According to learned potential, on a structure that it relaxed and DFT didn't, the (001) surface plane of tetragonal Ta2N3 (space group P-4m2, No. 115) (slab: large) has a hydrogen adsorption energy predicted by a machine-learning interatomic potential on a structure optimised by the potential rather than by DFT of -0.83 eV, a nitrogen adsorption energy predicted by a machine-learning interatomic potential on a structure optimised by the potential rather than by DFT of 1.32 eV and an E_ads(H) − E_ads(N) from an MLIP (MLIP-relaxed structure, no DFT relaxation) of -2.15 eV.